DFT results

HSE06 on r2SCAN geometries gives a Ga atom (bonded to 4 O; 3.83 Å from the defect) at an O vacancy holding one H (charge -1; as H on metal; the missing O was bonded to 1 In, 1 Ga and 1 Zn; nearest metals Ga at 1.8 Å, Zn at 2.1 Å, In at 2.3 Å, Zn at 2.9 Å and Zn at 3.2 Å) in low-density amorphous InGaZnO4 (5.24 g/cm³) (remark: such values missed their lab check; a learned potential made the glass; it may ionize in a larger cell; metals trap two of the electrons, and in HSE06 such forms are almost never as stable as charge +1) a C_Q(⁷¹Ga) of 11.6 MHz.